We ran r²SCAN+D3(BJ)-ATM on Ag4Sn2Se5 (10-11) [#166] (slab thickness = 3.6 Å) and found that its E_surf is 0.38 J/m². We ran BEEF-vdW on Ti2TaZn6 [#191] and found that its N(E) within ~0.4 eV of EF is 0.712 states/eV per atom. When Cl on the O site in pyrite-type iridium(IV) oxide (1/16 substitution) is calculated with r2SCAN, the ΔE_sub is 3.08 eV. We ran r2SCAN on Sb on the S site (site 2 of 7) in TaW3S7Se [#8] (1/14 substitution) and found that its N(E) within ~0.4 eV of EF is 0.385 states/eV per atom. When Ni2CuAl (1 0 0) [#139] (slab thickness = 3.7 Å) is calculated with HSE06 (remark: doubtful: it includes the strain energy of another functional's geometry), the E_surf is 2.01 J/m². When Sc on the Ta site in TaCo2Al [#225] (1/8 substitution) is calculated with MACE-MPA-0 (machine-learned potential), the ΔE_sub is -0.82 eV. When FeCoPd2Ni5 [Cm] is calculated with HSE06, the calculated Eg is 0.00 eV. We ran MACE-MPA-0 (machine-learned potential) on Mn2FeGa (1 1 0) [#225] (slab thickness = 8.2 Å) and found that its E_surf is 1.88 J/m². We ran PBEsol on YPtNi [P31m] and found that its N(E) within ~0.4 eV of EF is 0.678 states/eV per atom. We ran r2SCAN on WIrRh [P21/m] and found that its separation of the closest pair of atoms is 2.667 Å. We ran rVV10 on Si on the Sn site in Cu3Au-type Pt3Sn (dopant: Si, 25%) and found that its N(E) within ~0.4 eV of EF is 0.303 states/eV per atom. We ran PBEsol on Ti4WCo3 [#123] and found that its N(E) within ~0.4 eV of EF is 1.021 states/eV per atom.